Simulation summary

| Crystal | Symmetry | System | Theory | Remark | Defect formation energy [eV] |
|---|---|---|---|---|---|
| hexagonal AuCu6Sn5 | P-6m2, no. 187 | neutral Cu-site vacancy (site 3 of 3), 36-atom cell, from the pure elements | r2SCAN+SOC | doubtful: it includes the strain energy of another functional's geometry | 0.28 |